Computed values

Within r2SCAN ΔSCF, an O atom (bonded to 1 Hf at 2.06 Å and 3 W at 2.08 to 2.19 Å; 2.9 Å from the defect's centre; 1.3 Å outside the electrode's outer plane) at C on O's site (1.5 Å outside the electrode's outer plane) in a stack of W(110)/m-HfO2(010)/W(110) (+5.6 O/nm²) (remark: atoms' shifts narrowly missed their lab check; one small model of the interface; the oxide's binding energies are probably too high) is found to have an O 1s BE (vs. EF, calibrated to one measured line) of 531.48 eV.

beryllium (P63/mmc) (tensile axis ∥ [2-1-10], all other σij = 0) was studied in DFT (r2SCAN), where its volume change at 13.8% tensile strain equals 7.8 % and its volume change at 14.4% tensile strain equals 7.7 %.

the aqueous cleavage of the Si-O bond of Si(OH)3-OAs(OH)2 (a cluster model of arsenic-doped oxide) by HF with HCl (reactants plus 3 explicit H2O, preformed etchant complex conc. 1 M, associative mechanism) was studied in r2SCAN-D4/SMD//B3LYP-D4 (remark: this method missed its lab check), where its ΔG(separated reactants → reactant complex) at 25 °C equals 4.9 kJ mol⁻¹, its free energy of TS1 (Si–F formation with H transfer) relative to the isolated reactants at 25 °C equals 41.0 kJ mol⁻¹, its Gibbs free energy of the first intermediate (adduct) relative to the separated reactants at 25 °C equals 15.4 kJ mol⁻¹, its Gibbs free energy of the second intermediate (adduct) relative to the separated reactants at 25 °C equals 34.2 kJ mol⁻¹, its free energy of adduct intermediate IM3 with respect to the isolated reactants at 25 °C equals 13.4 kJ mol⁻¹ and its ΔG‡ of TS4 (Si–O bond scission) measured from the separated reactants at 25 °C equals 26.0 kJ mol⁻¹.

Within r2SCAN+rVV10, an SnS-type monolayer of PbGeTe2 (Ge and Te above, Pb and Te below) (in a form that is relaxed from a start with the two planes slid opposite ways, and the metals close together between the chalcogens, on the polar form's lattice) (remark: not checked against measurements) is found to have an energy relative to the polar phase of 159.23 meV per 4-atom cell.